Computed values

According to DFT-PBEsol, O6 Sb1 Y3 in R-3, #148 has a bulk modulus of 143 GPa.
According to PET-MAD-S 1.6+D3(BJ) (machine-learned potential), Po3Sb2 in R-3m has a bulk modulus of 44 GPa.
According to PET-OMat-S (machine-learned potential), Pt1 Rh4 in R-3m, #166 has a bulk modulus of 244 GPa.
At the DFT-r2SCAN level, Mn5Ni in P-62m shows a bulk modulus of 302 GPa.
At the DFT-PBEsol level, Ga1 O4 V1 in Cmmm, #65 shows a bulk modulus of 201 GPa.
According to DFT-PBEsol, Cd4SSe3 in Pmm2 has a bulk modulus of 54 GPa.
According to DFT-r2SCAN, Au1 Hf8 Ru3 in P4/mmm, #123 has a bulk modulus of 152 GPa.
At the MACE-MPA-0 (machine-learned potential) level, Au5 Ba1 Zn1 in I-4m2, #119 shows a bulk modulus of 82 GPa.